## single tin solute atom on a substitutional site 4.4 Å below the (111) surface of iridium
BEEF-vdW on rescaled rev-vdW-DF2 geometries results
remark: the same calculation in rev-vdW-DF2 missed its lab check on pure metals
substitutional energy of Sn at the Ir site (reference states: crystalline α-Sn and Ir): 0.70 eV

## substitutional Pd at the Mo site 5.0 Å below the Si-terminated (112) surface of tetragonal MoSi2
r²SCAN+rVV10 on rescaled rev-vdW-DF2 geometries results
remark: the same calculation in rev-vdW-DF2 missed its lab check on pure metals
Pd_Mo defect formation energy with chemical potentials from solid Pd and solid Mo: 1.99 eV

## As in place of one Si atom 0.3 Å below the Ni/Si-terminated NiSi(111) surface, axes b < a < c
BEEF-vdW on rescaled rev-vdW-DF2 geometries results
remark: the same calculation in rev-vdW-DF2 missed its lab check on pure metals
substitution energy of As for Si (As referenced to gas-phase AsH3 minus 3/2 H2, Si to solid Si): -1.02 eV
solute segregation energy (zero at the corresponding site 4.9 Å deep, negative where this site is more stable): -1.01 eV

## substitutional Ti at the W site 1.2 Å below the Si-terminated (112) surface of tetragonal WSi2
RPBE on rescaled rev-vdW-DF2 geometries results
remark: the same calculation in rev-vdW-DF2 missed its lab check on pure metals
Ti_W defect formation energy with chemical potentials from solid Ti and solid W: -0.54 eV
solute segregation energy (zero at the corresponding site 5.1 Å deep, negative where this site is more stable): -0.27 eV

## one oxygen atom incorporated on the silicon sublattice in the outermost plane of the silicon-terminated (011) face of PtSi, b < a < c setting, O relaxes off-site
rev-vdW-DF2 results
remark: this method missed its lab check on pure metals; a host atom moved far off its site; metastable, as the impurity lies lower away from the site
energy to replace one silicon atom with oxygen, using gaseous H2O minus H2 as the source and solid silicon as the sink: 1.41 eV
solute segregation energy (zero at the corresponding site 5.1 Å deep, negative where this site is more stable): -1.50 eV

## single tantalum solute atom on a substitutional site 4.1 Å below the (111) surface of copper
rev-vdW-DF2 results
remark: this method missed its lab check on pure metals
Ta_Cu defect formation energy with chemical potentials from solid Ta and solid Cu: 1.20 eV

## N substituting for one Ir atom at a depth of 0.6 Å in Si-terminated IrSi(011), b < a < c setting, N relaxes off-site
BEEF-vdW on rescaled rev-vdW-DF2 geometries results
remark: the same calculation in rev-vdW-DF2 missed its lab check on pure metals
substitution energy of N for Ir (N referenced to gas-phase NH3 minus 3/2 H2, Ir to solid Ir): 2.44 eV

## Cl occupying a single Ru vacancy in CsCl-type RuSi, 4.2 Å below the mixed Ru–Si termination of the (110) surface
r²SCAN+rVV10 on rescaled rev-vdW-DF2 geometries results
remark: the same calculation in rev-vdW-DF2 missed its lab check on pure metals
formation energy of substitutional Cl on the Ru site relative to HCl(g) − 1/2 H2(g) and Ru(s): 6.90 eV